First-principles data

A neutral Na<sub>Pd</sub> center in NaLuPd<sub>6</sub>O<sub>8</sub> in Pm-3, cubic (32 atoms/cell) was studied in HSE06, where its computed largest gap near E<sub>F</sub> equals 0.654 eV and its computed energy gap between occupied and unoccupied states equals 0.000 eV. Within DSH, a Rb<sub>Fr</sub> center in FrNa<sub>2</sub>Cu<sub>3</sub>P<sub>2</sub> in R-3m, rhombohedral (substituted fraction x = 1/4) is found to have a computed largest gap near E<sub>F</sub> of 1.730 eV and a computed energy gap between occupied and unoccupied states of 1.730 eV. Sr<sub>3</sub>Zn<sub>3</sub>Ga in P-1, triclinic was studied in PET-MAD-S 1.6 (machine-learned potential), where its V/N equals 27.7 Å³/atom. Within r2SCAN+rVV10, Cl substituting for Te (site 1 of 7) in TiMo3STe7 in Pm (1 in 14) is found to have a mean density of states in a window of roughly ±0.4 eV centred on E<sub>F</sub> of 0.536 states/eV per atom.